Simulation summary

Compound	Symmetry	Case	Method	Remark	Result
Ga<sub>5</sub>PAs<sub>2</sub>Sb<sub>2</sub>	#119	-	HSE	-	conduction-band effective mass 0.06 m_0
Sr2In6Ga	P-3m1	-	r2SCAN+SOC	doubtful	density of electronic states g(E) within roughly 0.2 eV on either side of the Fermi level 0.370 states/eV per atom
praseodymium oxysulfide	#164	under biaxial strain of +1.5% in the (11-20) plane	GGA-PBEsol	-	magnetic moment per atom 0.80 μB per atom
CuSnSb	#107	-	DFT-LDA	-	density of electronic states g(E) within roughly 0.2 eV on either side of the Fermi level 0.432 states/eV per atom; average Fermi velocity 8.713 10⁵ m/s
TiAu<sub>4</sub>	#87	uniaxial strain ∥ [110]: +3%, transverse dimensions constant	HSE12	-	calculated E<sub>gap</sub> 0.00 eV
MgSc<sub>4</sub>Co<sub>5</sub>	#123	-	GGA-PBEsol	-	optical reflectance for 589 nm light 43.96 %; RI at 589 nm 2.908; optical constant k at λ = 589 nm 2.342; RI at 193 nm 0.831; optical constant k at λ = 193 nm 2.075
Nb2W2CN2	C2	Imm2 order	HSEsol	-	density of electronic states g(E) within roughly 0.4 eV on either side of the Fermi level 0.277 states/eV per atom
Y6As2Sb3Bi	C2/m	-0.5% biaxial strain in the (001) plane	r²SCAN	-	length of lattice vector a 18.70 Å; length of lattice vector b 4.286 Å; c-axis lattice parameter 8.673 Å; ρ 6.167 g/cm3; ⟨d<sub>NN</sub>⟩ 2.976 Å; minimum first-shell distance around As 2.925 Å
beta-molybdenum monoboride	-	-0.8% uniaxial strain parallel to [010]	r²SCAN	doubtful: the k-mesh, or the interpolation on it, may be too coarse	density of electronic states g(E) within roughly 0.2 eV on either side of the Fermi level 0.421 states/eV per atom; average Fermi velocity 5.998 10⁵ m/s
CePt2Al3	P6/mmm	-	GGA-PBEsol	-	volume 17.6 Å³/atom
HAlSO<sub>5</sub>	#15	-	PBEsol+D3(BJ)	-	conduction-band effective mass 0.50 m_0
Co<sub>2</sub>PtNi<sub>3</sub>	#156	under biaxial strain of -2.4% in the (0001) plane	EAM (force field)	-	volume 11.3 Å³/atom
MgMn<sub>2</sub>GeO<sub>6</sub>	#146	-	r²SCAN	not the ground state	ρ 5.031 g/cm3; ⟨d<sub>NN</sub>⟩ 1.925 Å; length of lattice vector a 4.993 Å; c-axis lattice parameter 13.89 Å; mean distance between the germanium site and the 6 closest atoms 1.910 Å
Ba<sub>4</sub>Al<sub>2</sub>Ge<sub>2</sub>AsP	#6	-	LAK	doubtful	optical reflectance for 589 nm light 37.27 %; RI at 589 nm 3.622; optical constant k at λ = 589 nm 1.317; RI at 193 nm 1.286
HgZn<sub>3</sub>S<sub>2</sub>Te<sub>2</sub>	#160	-	PET-MAD-S 1.6 (machine-learned potential)	-	formation energy -0.59 eV per atom
SbS<sub>2</sub>	#12	under biaxial strain of +3% in the (001) plane	DFT-LDA	-	hole effective mass (harmonic mean over directions) 0.331 m_0
VRuCoNi	#47	-	DFT-LDA	-	density of electronic states g(E) within roughly 0.2 eV on either side of the Fermi level 1.000 states/eV per atom; average Fermi velocity 2.718 10⁵ m/s; near-E<sub>F</sub> spin polarization 2.32 %; max. atomic spin moment m<sub>s</sub> 0.114 μB
CrIr<sub>2</sub>Sn	#225	-	r²SCAN	without LO-TO splitting	maximum zone-center phonon frequency (no LO-TO splitting) 222 1/cm
MgCrF<sub>5</sub>	#15	lattice parameters set to MnCrF<sub>5</sub> values	GGA-PBEsol	-	calculated E<sub>gap</sub> 1.16 eV
Al<sub>5</sub>NAs<sub>2</sub>Bi<sub>2</sub>	#160	lattice parameters set to Al<sub>5</sub>NAs<sub>2</sub>Sb<sub>2</sub> values	r²SCAN	-	density of electronic states g(E) within roughly 0.2 eV on either side of the Fermi level 0.163 states/eV per atom
Co<sub>4</sub>Cu<sub>3</sub>	#139	-1% uniaxial strain parallel to [100]	MEAM (force field)	-	strain energy 0.741 meV atom⁻¹; stress along the uniaxial loading direction (positive for tension) -2.084 GPa
paramontroseite VO2	Pnma	-0.8% biaxial strain in the (010) plane	PBEsol+DMFT	-	long-time d-shell moment in the paramagnet (maximum over sites) 0.682 μB; largest instantaneous d-shell magnetic moment 1.584 μB; quasiparticle mass enhancement factor m*/m<sub>b</sub> 2.059
zinc thiogallate	#164	-	HSE06+D3	-	calculated E<sub>g</sub> (direct) 1.631 eV; hole effective mass (harmonic mean over directions) 0.545 m_0
NaCuMnSe<sub>2</sub>	#8	under biaxial strain of +0.8% in the (001) plane	MACE-MPA-0 (machine-learned potential)	-	strain energy 0.671 meV atom⁻¹; average in-plane normal stress (+ tensile, − compressive) 0.620 GPa